RhIn2 [I4/mcm]
functional: MACE-MPA-0 (machine-learned potential)
bulk elastic modulus: 72 GPa

Ag2GaAlO4 [No. 82]
functional: SevenNet-0 (machine-learned potential)
remark: doubtful: the cell is unstable against strain in DFT
bulk elastic modulus: 106 GPa

Ru5Ni [No. 123]
functional: HSE06 hybrid DFT
bulk elastic modulus: 326 GPa

BaTa2O6 [Pbam]
functional: DFT (PBEsol)
bulk elastic modulus: 132 GPa

Hf2GaZn3 [No. 166]
functional: DFT (PBEsol)
bulk elastic modulus: 128 GPa

Pd3CuNi2In6 [No. 148]
functional: HSE06 hybrid DFT
bulk elastic modulus: 92 GPa

CsGaNH [No. 156]
functional: PET-OMat-S (machine-learned potential)
bulk elastic modulus: 58 GPa

Ag2GeSTe2 [No. 36]
functional: PET-OMat-S (machine-learned potential)
bulk elastic modulus: 40 GPa

Na3HCl2 [No. 164]
functional: PET-MAD-S 1.6+D3(BJ) (machine-learned potential)
bulk elastic modulus: 24 GPa

ZnIn2 [I4/mcm]
functional: DFT (PBEsol)
bulk elastic modulus: 53 GPa

NbIr2Cu [No. 123]
functional: DFT (PBEsol)
bulk elastic modulus: 282 GPa

Ba2SrAs2 [No. 164]
functional: PET-OMat-S+D3(BJ) (machine-learned potential)
bulk elastic modulus: 32 GPa

Au3TaSSe3 [R3m]
functional: DFT (PBEsol)
bulk elastic modulus: 37 GPa

NbTiMo4 [No. 35]
functional: DFT (PBEsol)
bulk elastic modulus: 230 GPa

BaMg2AsBi [No. 156]
functional: PET-MAD-S 1.6 (machine-learned potential)
bulk elastic modulus: 40 GPa

MgHg3S2Te2 [No. 38]
functional: PET-OMAD-S (machine-learned potential)
bulk elastic modulus: 46 GPa